Simulation summary

compound & system & theory & remark & result \\
\hline
amorphous In-Zn oxide (In:Zn = 1:3) & Zn atom (bonded to 4 O at 1.94 to 2.02 Å), defect-free, quenched sample 3 & LAK on r2SCAN geometries & such values missed their lab check; a learned potential made the glass & C_Q(⁶⁷Zn) 16.5 MHz \\
amorphous In-Ga-Zn-O (In:Ga:Zn = 1:1:2) & Zn atom (bonded to 4 O; 2.87 Å from the defect) at an O vacancy holding one H (charge -1; as H on metal; the missing O was bonded to 1 In and 2 Zn; nearest metals Zn at 1.9 Å, Zn at 2.3 Å, Zn at 2.9 Å, In at 2.9 Å and Zn at 3.3 Å) & LAK on r2SCAN geometries & such values missed their lab check; a learned potential made the glass; it may ionize in a larger cell; metals trap two of the electrons, and in HSE06 such forms are almost never as stable as charge +1; includes a lasting rearrangement of the glass & C_Q(⁶⁷Zn) -11.9 MHz \\
amorphous InGaZnO$_{4}$ (a-InGaZnO$_{4}$) & Zn atom (neighbours O at 1.85, 1.91, 1.96 and 2.16 Å; nearest metal Zn at 2.75 Å; 2.4 Å from the defect) at an O vacancy (charge +2; the missing O was bonded to 1 In, 1 Ga and 1 Zn; nearest metals In at 2.1 Å, Ga at 2.3 Å, Zn at 2.4 Å, In at 3.0 Å and In at 3.4 Å) & r²SCAN & such values missed their lab check; a learned potential made the glass & C_Q(⁶⁷Zn) 32.7 MHz; η (EFG) 0.69 \\
amorphous In-Ga-Zn-O (In:Ga:Zn = 1:3:2) & Zn atom (bonded to 5 O and 1 H; to 6 O without the defect; 2.12 Å from the defect) at an O vacancy holding one H (charge +1; as H on metal; the missing O was bonded to 1 Ga and 3 Zn; nearest metals Ga at 1.7 Å, Zn at 2.1 Å, Zn at 2.1 Å, Zn at 2.3 Å and Ga at 3.0 Å) & LAK on r2SCAN geometries & such values missed their lab check; a learned potential made the glass & C_Q(⁶⁷Zn) 14.5 MHz \\
amorphous In-Zn oxide (In:Zn = 2:1) & Zn atom (bonded to 4 O; 3.71 Å from the defect) at interstitial H (charge -1; as a hydroxyl; nearest metals Zn at 2.3 Å, Zn at 2.5 Å, In at 2.7 Å, In at 2.9 Å and In at 2.9 Å) & LAK on r2SCAN geometries & such values missed their lab check; a learned potential made the glass; it may ionize in a larger cell; metals trap two of the electrons, and in HSE06 such forms are almost never as stable as charge +1; includes a lasting rearrangement of the glass; the sign means little, as η is near 1 & C_Q(⁶⁷Zn) -21.5 MHz \\
amorphous In-Zn oxide (In:Zn = 1:5) & Zn atom (bonded to 5 O at 1.95 to 2.38 Å), defect-free, quenched sample 1 & r²SCAN & such values missed their lab check; a learned potential made the glass & C_Q(⁶⁷Zn) 23.0 MHz; η (EFG) 0.84 \\
amorphous In-Ga-Zn-O (In:Ga:Zn = 1:1:4) & Zn atom (bonded to 4 O at 1.92 to 2.03 Å), defect-free, melt-quenched sample 3 & LAK on r2SCAN geometries & such values missed their lab check; a learned potential made the glass & C_Q(⁶⁷Zn) -18.5 MHz \\
amorphous In-Ga-Zn oxide (In:Ga:Zn = 2:2:1) & Zn atom (bonded to 4 O; 3.98 Å from the defect) at interstitial H (charge +1; as a hydroxyl; nearest metals Ga at 2.5 Å, In at 2.7 Å, Ga at 2.8 Å, Zn at 2.8 Å and In at 2.9 Å) & HSE06 on r2SCAN geometries & such values missed their lab check; a learned potential made the glass & C_Q(⁶⁷Zn) -15.2 MHz \\
amorphous In-Ga-Zn-O (In:Ga:Zn = 4:1:1) & Zn atom (bonded to 4 O; 2.44 Å from the defect) at an O vacancy holding two H (charge +2; as one H on metal and a hydroxyl; the missing O was bonded to 3 In and 1 Zn; nearest metals Zn at 1.9 Å, In at 2.1 Å, In at 2.2 Å, In at 2.4 Å and In at 3.6 Å) & HSE06 on r2SCAN geometries & such values missed their lab check; a learned potential made the glass & C_Q(⁶⁷Zn) -18.9 MHz \\
amorphous In-Ga-Zn-O (In:Ga:Zn = 4:2:3) & Zn atom (bonded to 4 O; 3.83 Å from the defect) at an O vacancy (charge +2; the missing O was bonded to 1 In, 1 Ga and 1 Zn; nearest metals Zn at 2.2 Å, In at 2.2 Å, Ga at 2.3 Å, Zn at 3.3 Å and In at 3.4 Å) & r²SCAN & such values missed their lab check; a learned potential made the glass & C_Q(⁶⁷Zn) -18.1 MHz; η (EFG) 0.11 \\
amorphous In-Ga-Zn-O (In:Ga:Zn = 1:3:6) & Zn atom (bonded to 4 O; 3.95 Å from the defect) at interstitial H (charge -1; as a hydroxyl; nearest metals Ga at 2.4 Å, Zn at 2.6 Å, In at 2.7 Å, In at 2.7 Å and Zn at 3.0 Å) & r²SCAN & such values missed their lab check; a learned potential made the glass; metals trap two of the electrons, and in HSE06 such forms are almost never as stable as charge +1 & C_Q(⁶⁷Zn) 15.0 MHz; η (EFG) 0.83 \\
amorphous In-Ga-Zn-O (In:Ga:Zn = 2:1:1) & Zn atom (bonded to 4 O; 2.87 Å from the defect) at an O vacancy (charge +2; the missing O was bonded to 3 In and 1 Zn; nearest metals In at 2.2 Å, In at 2.2 Å, In at 2.4 Å, Zn at 2.9 Å and In at 3.6 Å) & LAK on r2SCAN geometries & such values missed their lab check; a learned potential made the glass; includes a lasting rearrangement of the glass & C_Q(⁶⁷Zn) -32.3 MHz \\
amorphous In-Ga-Zn-O (In:Ga:Zn = 5:1:3) & Zn atom (bonded to 3 O; 3.31 Å from the defect) at interstitial H (charge -1; as a hydroxyl; nearest metals Zn at 2.4 Å, Zn at 2.4 Å, In at 2.7 Å, In at 2.7 Å and Ga at 2.7 Å) & r²SCAN & such values missed their lab check; a learned potential made the glass; it may ionize in a larger cell; metals trap two of the electrons, and in HSE06 such forms are almost never as stable as charge +1 & C_Q(⁶⁷Zn) 54.4 MHz; η (EFG) 0.10 \\
amorphous In-Ga-Zn oxide (In:Ga:Zn = 2:1:2) & Zn atom (bonded to 4 O at 1.92 to 2.05 Å), defect-free, quenched sample 4 & LAK on r2SCAN geometries & such values missed their lab check; a learned potential made the glass & C_Q(⁶⁷Zn) -14.3 MHz \\
amorphous In-Ga-Zn-O (In:Ga:Zn = 3:1:1) & Zn atom (bonded to 4 O; 3.74 Å from the defect) at an O vacancy holding one H (charge -1; as H on metal; the missing O was bonded to 3 In and 1 Ga; nearest metals Ga at 1.7 Å, In at 2.4 Å, In at 2.6 Å, In at 2.9 Å and In at 3.4 Å) & LAK on r2SCAN geometries & such values missed their lab check; a learned potential made the glass; it may ionize in a larger cell; metals trap two of the electrons, and in HSE06 such forms are almost never as stable as charge +1; includes a lasting rearrangement of the glass & C_Q(⁶⁷Zn) 40.6 MHz \\
amorphous oxide of Ga and Zn in the atomic ratio 1:2 & Zn atom (bonded to 4 O at 1.89 to 2.05 Å) (the lower in coupling of 2 such), defect-free, melt-quenched sample 1 & HSE06 on r2SCAN geometries & such values missed their lab check; a learned potential made the glass & C_Q(⁶⁷Zn) 26.0 MHz \\
amorphous In-Ga-Zn-O (In:Ga:Zn = 3:1:2) & Zn atom (bonded to 5 O; 3.96 Å from the defect) at interstitial H (charge +1; as a hydroxyl; nearest metals In at 2.6 Å, In at 2.7 Å, In at 2.8 Å, Ga at 2.8 Å and In at 2.9 Å) & r²SCAN & such values missed their lab check; a learned potential made the glass & C_Q(⁶⁷Zn) 10.1 MHz; η (EFG) 0.54 \\
amorphous In-Ga-Zn oxide (In:Ga:Zn = 3:2:1) & Zn atom (bonded to 4 O; to 5 O without the defect; 2.44 Å from the defect) at interstitial H (charge -1; as H on metal; nearest metals Ga at 1.8 Å, In at 2.0 Å, Zn at 2.4 Å, In at 2.5 Å and Ga at 2.8 Å) & r²SCAN & such values missed their lab check; a learned potential made the glass; usually not the lowest form at this charge; includes a lasting rearrangement of the glass & C_Q(⁶⁷Zn) -20.3 MHz; η (EFG) 0.77 \\